[optB88-vdW//rev-vdW-DF2] the reaction MoCl4* + Al* → MoCl3* + AlCl* on Mo(321) (remark: the same calculation in rev-vdW-DF2 missed its lab check; the barrier may be too low, as DFT didn't follow the whole path; a reactant or product has no intact minimum): transition-state energy relative to the separately adsorbed reactants = 0.68 eV
[RPBE//rev-vdW-DF2] reaction Ir(acac)2* + O* → Ir(acac)* + CH3C(O)2CHC(CH3)O* on Ir(211), acac: acetylacetonate (remark: the barrier may be far too high, as the path may not begin at the reactant's lowest pose): transition-state energy relative to the separately adsorbed reactants = 2.63 eV
[rev-vdW-DF2] reaction of adsorbed N2H4 with adsorbed O to give adsorbed NH2NH and adsorbed OH on Ru(0001) pre-covered with 5.9 O atoms per nm², A = 1.02 nm² (remark: this method missed its lab check on clean surfaces' barriers; a lower minimum lies just before the saddle): transition-state energy relative to the separately adsorbed reactants = 0.27 eV
[RPBE//rev-vdW-DF2] reaction Rh(Cp)* + H* → Rh* + CpH* on Rh(211) (remark: only an estimate, as no saddle converged): transition-state energy relative to the separately adsorbed reactants = 0.84 eV
[RPBE//rev-vdW-DF2] surface step Ta(CH3O)2* + H* ⟶ Ta(CH3O)* + CH3OH* on TaSi2(10-12) terminated by Si (remark: a lower path, on which other bonds change too, may exist): transition-state energy relative to the separately adsorbed reactants = 1.67 eV
[optB88-vdW//rev-vdW-DF2] reaction between adsorbed cyclopentadienyl and an adsorbed oxygen atom on nickel (111) giving cyclo[CCHCHCHCH] and OH (both adsorbed) (remark: the same calculation in rev-vdW-DF2 missed its lab check): transition-state energy relative to the separately adsorbed reactants = 1.58 eV
[rev-vdW-DF2] adsorbed SiH4 + adsorbed Br → adsorbed SiH3 + adsorbed HBr on Si-terminated C54-TiSi2(111) (remark: this method missed its lab check; a pose with a barely broken bond is lower): transition-state energy relative to the separately adsorbed reactants = 0.93 eV
[rev-vdW-DF2] CH2* + O* → CH* + OH* on W(110) (remark: this method missed its lab check): transition-state energy relative to the separately adsorbed reactants = 1.19 eV
[rev-vdW-DF2] the reaction SiI* + H* → HI* + Si* on Si-terminated Mo3Si(110) (remark: this method missed its lab check; the path may rise further; only an estimate, as no saddle converged): transition-state energy relative to the separately adsorbed reactants = 1.36 eV
[RPBE//rev-vdW-DF2] the reaction NbCl2* + H* → NbCl* + HCl* on Si-terminated NbSi2(10-12) (remark: the surface itself rearranges): transition-state energy relative to the separately adsorbed reactants = 0.98 eV